formula  space group  system  functional  remark  result
4H-SiC  P63mc  Tc on Si's site, 4H polytype, charge +1, spin 1, on the quasi-cubic site of Si, about C3v symmetry, nucleus: C with 4 Si at 1.88 to 1.89 Å, 4.81 Å from the atom with the most spin, mean of 3 alike  DD-PBE0 on HSE06 geometries  -  isotropic HFCC for ¹³C 1.19 MHz; anisotropic ¹³C HFC A_aniso (A∥ = A_iso + 2A_aniso) 0.39 MHz; site spin magnetisation (Voronoi-cell integration) 0.005 electrons
aluminum nitride (AlN)  -  sulfur-zirconium pair (S_{N}–Zr_{Al}), charge +1, spin 1/2, about Cs symmetry, nucleus: Al with 4 N at 1.86 to 1.96 Å, 2.84 Å from the atom with the most spin  HSE06  the isotropic part lacks core polarization  smallest-magnitude principal component of A(²⁷Al) 17.5 MHz; intermediate-magnitude principal component of A(²⁷Al) 18.1 MHz; principal ²⁷Al hyperfine coupling of largest magnitude 19.1 MHz
bixbyite In2O3  Ia-3  C on O's site, charge +3, spin 1/2, about C1 symmetry, nucleus: In with 6 O at 2.13 to 2.20 Å, 6.4 Å from the atom with the most spin  DD-PBE0 on HSE06 geometries  this charge is never the stable one; the isotropic part lacks core polarization  isotropic part of the ¹¹⁵In hyperfine interaction 67.3 MHz; b(¹¹⁵In) (A∥ = a + 2b) 2.02 MHz
Br-exchanged β-Si₃N₄(101̄0) (initially 4.5 NH₂ and 4.5 NH per nm², 0.8 NH₂ per nm² replaced by Br)  -  reaction NH2(surface) + 1/2 Br2(g) → Br(surface) + 1/2 N2(g) + H2(g), cell area 1.32 nm²  HSE06//r2SCAN+rVV10  not checked against measurements  mean differential reaction energy over the range from zero to this coverage 0.34 eV
monoclinic ZrO2  P21/c  Hf on Zr's site next to Ta on Zr's site, charge 0, spin 1/2, about C1 symmetry, nucleus: Hf with 7 O at 2.05 to 2.26 Å, part of the defect, 3.45 Å from the atom with the most spin  r2SCAN on HSE06 geometries  hardly checked against measurements for such a metal; the isotropic part lacks core polarization  A_iso(¹⁷⁷Hf) 0.55 MHz; ¹⁷⁷Hf dipolar HFC A_dip (A∥ = A_iso + 2A_dip) -0.08 MHz
orthorhombic (Pca2_1) ZrO₂(001) ferroelectric capacitor with Mo(110) electrodes at zero bias  -  8 cation planes thick, bcc Mo strained to fit the film, abrupt single-domain model, polarization counted from cubic fluorite, with 1 O added for each outermost cation at its top interface  PBEsol on r2SCAN+rVV10 geometries  not checked against measurements  difference in average electron barrier height of the two interfaces (polarization up minus down) -0.09 eV
alpha-Al₂O₃  -  interstitial aluminum, charge state +3, S₆ symmetry  RPBE at r2SCAN's lattice  -  average distance between the defect Al atom and 6 neighboring O atoms 1.867 Å
surface dissociation step CHCHCCHC* + * → CHCHCCC* + H* on Co/Si-terminated CoSi₂(110)  -  -  RPBE//rev-vdW-DF2  -  forward barrier Ea,fwd, referenced to the adsorbed reactant 1.19 eV